SbFeO2F2 (space group C2/c, No. 15) | r²SCAN | highest spin magnetic moment among all atomic sites 4.075 μ_B
HfZrCN(11-20) surface (space group P3m1, No. 156), 6.4 Å thick film | GGA-PBEsol | electronic density of states near the Fermi level (within about 0.2 eV) 0.440 states/eV per atom